Computed values

[SevenNet-l3i5 (machine-learned potential)] RhCu2In in P4/mmm, -1.2% uniaxial strain along [001]: strain-induced change in total energy = 0.396 meV/atom, uniaxial tensile stress (negative in compression) = -0.700 GPa
[r2SCAN] L21 YCu₂In: ΔH_f = -0.39 eV/atom
[r2SCAN] Pt₅Pb₃ in #65, in the Rh₅Pb₃ lattice: D(E) averaged from about 0.2 eV below to about 0.2 eV above E_F = 0.568 states/eV per atom
[TASK] Sn₃Ge₈Si in #156: theoretical energy gap = 0.00 eV
[TPSS] ordered Sn₀.₂₅Ge₀.₁₂₅Si₀.₆₂₅ in #156, (0001) biaxial strain, ε = +0.8%: D(E) averaged from about 0.2 eV below to about 0.2 eV above E_F = 0.079 states/eV per atom, strain-induced change in total energy = 1.415 meV/atom, mean in-plane stress σ_∥ (positive = tensile) = 1.229 GPa
[r2SCAN] ordered Na₀.₅K₀.₅Br in #225 (remark: doubtful: two programs disagree under PBEsol): static dielectric constant = 19.8
[HSE06] PbPo in #216 (remark: doubtful: the cell is unstable against strain in DFT): elastic stiffness coefficient c11 = 26.88 GPa, elastic stiffness coefficient c12 = 23.70 GPa, elastic stiffness coefficient c44 = -6.31 GPa
[PET-OMat-S (machine-learned potential)] CsZnSb in R3m (remark: without LO-TO splitting): maximum zone-center phonon frequency (no LO-TO splitting) = 175 cm^-1